CaMgSc2Zn4 [R-3m], (10-10) face, 4.1 Å film / HSE06 hybrid DFT (remark: doubtful: it includes the strain energy of another functional's geometry) / surface energy: 1.12 J/m2
IrIn2 [Fm-3m], (110) face, 8.9 Å film / DFT (PBEsol) (remark: doubtful) / DOS within ~0.2 eV of E_F: 0.469 states/eV per atom
Ca3InNSb2 [Immm], neutral Sb-on-In antisite, 35-atom cell, from the pure elements / DFT-LDA (remark: doubtful: it includes the strain energy of another functional's geometry) / ΔE_f: 0.31 eV
TiMo2GaC2 [P63/mmc], neutral Ga-on-Ti antisite, 48-atom cell / r2SCAN+SOC / DOS within ~0.4 eV of E_F: 0.424 states/eV per atom
Au2In2SnBi [R3m], neutral In-on-Au antisite (next to 1 Bi, 6 In and 1 Sn), 24-atom cell / DFT (PBEsol) / DOS within ~0.4 eV of E_F: 0.422 states/eV per atom
ordered WSe1.5Te0.5 [Pmm2], neutral W vacancy defect (site 4 of 4), 24-atom cell, from the pure elements / MACE-MPA-0 (machine-learned potential) (remark: doubtful: it includes the strain energy of another functional's geometry) / ΔE_f: 2.01 eV
ZrTa4Nb3N8 [P3m1], C substituting for N (site 7 of 8), 12.5% C / r2SCAN meta-GGA / DOS within ~0.4 eV of E_F: 0.280 states/eV per atom
CsRbHOCl [Cm], (010) face, 12.9 Å film / r2SCAN meta-GGA / conduction band minimum below the vacuum level: 0.99 eV